Simulation summary

rock-salt ScN (Fm-3m), La substituting for Sc, 1 in 16 | LDA | ΔE_sub 3.88 eV
monoclinic CuLi5O4(100) slab (C2/m), 4.5 Å slab | r2SCAN | electron affinity 4.38 eV
Mn5Si3-type Si3Zr5 (P63/mcm), Pt substitutional on Si, 1 out of 12 | r2SCAN | cell parameter a 8.002 angstrom | c-axis lattice parameter 5.595 angstrom | ⟨d⟩ from the doped site to its 11 NNs 2.947 angstrom | lattice volume change on a per-atom basis 0.537 %
Ti2PdSiGe (Pmc21) | r2SCAN+SOC | cell volume per atom 15.2 Å³/atom
orthorhombic InMgSc2(110) slab (Pmmm), 7.7 Å slab | HSE06 | calculated energy band gap 0.00 eV
CoSeBr (C2/m), sheet, 3 layers | LDA | ionization potential 5.16 eV
RbScGeBr6 (P312), Cd substituting for Sc, 1 in 6 | r2SCAN | ΔE_sub 4.98 eV
tetragonal AsBaNb (P4/nmm), neutral O at an interstitial site, 24 atoms per supercell | r2SCAN | electronic density of states near the Fermi level (within about 0.4 eV) 0.394 states/eV per atom
triclinic I4Ra (P-1) | HSE06 | calculated energy band gap 2.42 eV
SrRuGa, (101) film, about 8 Å thick (on the ordered crystal's own axes), with Ge for the outermost Ga | r2SCAN | work function 3.67 eV
CoIn2 (Fddd), (010) surface, 9.4 Å film | HSE06 | calculated energy band gap 0.00 eV
monoclinic In4N5Sc(010) slab (Cm), 3.5 Å slab | r2SCAN+D3(BJ)-ATM | electron affinity 3.49 eV
monoclinic As4Ca3Zn2(010) slab (C2/m), 4.1 Å slab | r2SCAN+SOC (remark: doubtful: it includes the strain energy of another functional's geometry) | specific surface energy 0.82 J/m2
trigonal OTiZr (P3m1) | r2SCAN | cell parameter a 3.118 angstrom | c-axis lattice parameter 5.038 angstrom | volumetric mass density 6.071 g/cm³ | avg. NN distance rNN 2.213 angstrom | average distance d_avg from Ti to the 3 nearest atoms 2.166 angstrom
hexagonal C2SSiTi4 (P-6m2) | r2SCAN | cell parameter a 3.128 angstrom | c-axis lattice parameter 11.99 angstrom | volumetric mass density 4.507 g/cm³ | avg. NN distance rNN 2.250 angstrom | minimum interatomic distance 2.135 angstrom
RuIr3 (Pm-3m), neutral Ir-on-Ru antisite, 32-atom cell, Ru-rich | HSE06 (remark: doubtful: it includes the strain energy of another functional's geometry) | defect formation energy 0.21 eV
monoclinic CdNaTe2Tl (C2/m), In substitutional on Cd, 1 out of 6 | AM05 (remark: doubtful: it includes the strain energy of another functional's geometry) | ΔE_sub 0.59 eV
monoclinic Ba2S8Sn3 (C2/m), neutral vacancy on the Sn sublattice (site 2 of 2), supercell size: 26 atoms, reference: pure elements | r2SCAN+rVV10+SOC (remark: doubtful: it includes the strain energy of another functional's geometry) | defect formation energy 2.64 eV
BaPdSiGe2 (I4mm), (100) surface, 9.0 Å film | r2SCAN | electronic density of states near the Fermi level (within about 0.2 eV) 0.416 states/eV per atom
monoclinic Al3Ga5P8 (Cm), Ge substitutional on P (site 4 of 8), 1 out of 16 | r2SCAN+D3(BJ) (remark: doubtful: the moment doesn't fit the electron count, so bands are partly filled on this k-mesh) | net μ_spin per cell 0.555 Bohr magnetons | largest local spin magnetic moment μ_spin 0.117 Bohr magnetons
Ba2BiSbO6 (C2/m), (010) surface, 6.0 Å film | HSE06 | avg. NN distance rNN 2.105 angstrom | film thickness (nucleus to nucleus) 4.765 angstrom | minimum interatomic distance 1.889 angstrom
MgCd2HgSe4 (I-42m), Bi substituting for Mg, 1 in 4 | PBEsol | ΔE_sub 3.08 eV
trigonal Cd2Se3Zn(11-20) slab (P3m1), 8.4 Å slab | PBEsol+D3 | ionization potential 5.73 eV
monoclinic Mo4S5Se2Te (Pm), 2D sheet, 1-layer-thick film | HSE06+D3 (remark: doubtful) | electron affinity 3.53 eV
Hf2SSe3, Te substituting for Se (site 1 of 3) in a sheet, 1 in 18 | r2SCAN | ionization potential 5.92 eV
BaSr3Rh4Co4Sn8 (I4mm) | HISS (remark: doubtful: it includes the strain energy of another functional's geometry) | alloy formation enthalpy from the P4/nmm parent compounds BaRhCoSn2 and SrRhCoSn2 1.793 meV atom⁻¹
monoclinic Cu3Pt2 (C2/m), neutral vacancy on the Cu sublattice (site 2 of 2), 30-atom supercell, Cu-rich conditions | r2SCAN | defect formation energy 1.32 eV
monoclinic Co2Sc2Si(100) slab (C2/c), 12.7 Å slab | HSE06 (remark: doubtful: it includes the strain energy of another functional's geometry) | specific surface energy 1.88 J/m2
orthorhombic AlAu2Ba6 (Fmmm), neutral vacancy on the Ba sublattice (9-fold site), supercell size: 27 atoms, reference: pure elements | r2SCAN | defect formation energy 1.03 eV
β-Y2Si2O7 (C2/m), Cu substituting for Si, 1 in 6 | r2SCAN | net μ_spin per cell 3 Bohr magnetons | largest local spin magnetic moment μ_spin 1.134 Bohr magnetons
orthorhombic Nb2O6S2TiV (Amm2) | r2SCAN (remark: doubtful) | electronic density of states near the Fermi level (within about 0.4 eV) 0.173 states/eV per atom | spin polarisation of the electronic states near the Fermi level 40.21 %
trigonal Ba3Fe2HfO9 (P-3m1), neutral vacancy on the Ba sublattice (site 2 of 2), 30 atoms per supercell | SOGGA11-X | calculated largest Eg near the Fermi energy 2.199 eV | calculated gap between the highest occupied and lowest unoccupied levels 2.199 eV | net μ_spin per cell 14 Bohr magnetons | largest local spin magnetic moment μ_spin 3.808 Bohr magnetons